Compound & Space group & Theory & Result \\
\hline
Na2LiMoCl6 & R3, #146 & HSE06 & size of the largest magnetic moment inside any molybdenum atomic sphere 2.13 Bohr magnetons \\
1H-CaAlSi & - & r2SCAN & optical reflectivity R at 450 nm 42 %; optical reflectivity R at 550 nm 42 %; optical reflectivity R at 633 nm 32 %; optical reflectivity R at 650 nm 30 % \\
BaNiB2O5 & P1, #1 & r2SCAN+U & cell volume per atom 13 Å³/atom \\
LaBiO3 & P21/c, #14 & r2SCAN & electron effective mass along the b axis 0.45 m₀; conduction-band effective mass normal to the (001) plane 0.66 m₀; me* along a 1.6 m₀ \\
C14H14B2N2NiO8S4 & P-1, #2 & r2SCAN+rVV10 & occupation n_2p per N atom 2.9; centre of gravity of the occupied N 2p states with respect to the top of the valence band -7.60 eV; occupation n_1s per H atom 0.5; centre of gravity of the occupied H 1s states with respect to the top of the valence band -7.81 eV; occupation n_3d per Ni atom 8.7; centre of gravity of the occupied Ni 3d states with respect to the top of the valence band -1.56 eV \\
ZrPt3Zn2 & P-3m1 & r2SCAN & hyperbolic bandwidth 0.00 eV; ⟨ε2^inter⟩ (800–2500 nm) 42 \\
La8Sn5Sb & I-4 & r2SCAN & cell volume per atom 34 Å³/atom \\
Sc4Rh7Ge6 & Im-3m, #229 & r2SCAN & Ge NQCC (absolute value) 3.59 MHz; highest Ge NQR frequency 0.598 MHz \\
Hf4VN4 & I4/m, #87 & r2SCAN & V spin moment magnitude (with SOC) 1.31 Bohr magnetons; net spin moment with SOC 1.16 μB per formula unit \\
Ti4CuAlN2 & P-6m2, #187 & r2SCAN & ⟨ε2^inter⟩ (800–2500 nm) 36 \\
KAg2CeCl8 & P-1 & r2SCAN+rVV10 & magnetization M 0.0 μB per atom \\
Ba4Sb2SiSe11 & Cmc21, #36 & r2SCAN+rVV10 & occupation n_5p per Ba atom 6.0; centre of gravity of the occupied Ba 5p states with respect to the top of the valence band -12.95 eV; occupation n_5s per Sb atom 1.8; centre of gravity of the occupied Sb 5s states with respect to the top of the valence band -8.62 eV; occupation n_5p per Sb atom 2.6; occupation n_3p per Si atom 2.4 \\
Cs2HoNp3O12 & R-3m, #166 & r2SCAN & nearest-neighbour bond length d(Np–O) 1.92 angstrom; nearest-neighbour bond length d(Ho–O) 2.23 angstrom; nearest-neighbour bond length d(Cs–O) 3.40 angstrom \\
Ca2SiSe4 & Ama2, #40 & r2SCAN+rVV10 & splitting of the top two valence bands 0.10 eV \\
Ca8In2Ge & C2/m, #12 & r2SCAN & G-modulus 18.4 GPa; elastic modulus 45.2 GPa; Poisson coefficient 0.23; crystallographic density Dx 2.92 g cm⁻³; bulk modulus under hydrostatic loading 27.1 GPa; elastic anisotropy index Aᵁ 1.1 \\
AcOBr & P4/nmm, #129 & HSE06 & calculated band gap 5.5 eV \\